Compound & Space group & Case & Theory & Remark & Result \\
\hline
Cu2Sn2As2PSb & P1 & - & r2SCAN & - & N(E) within ~0.4 eV of E_F 0.421 states/eV per atom; Cu2Sn2P3Sb–Cu2Sn2As3Sb mixing energy (C2 endmembers as reference) -0.510 meV per atom \\
A15 triniobium tin & - & Zn incorporated on the Sn sublattice, 1 in 8 & MS2 & doubtful: the average over energy may be far from the value at the Fermi level itself, and can even change the other way & N(E) within ~0.4 eV of E_F 1.163 states/eV per atom \\